Simulation summary

Compound & Space group & Case & Functional & Formation energy [eV] \\
\hline
InGa2AlO6 & R3 & neutral In vacancy, 40-atom cell, from the pure elements & PET-OMat-S (machine-learned potential) & 7.55 \\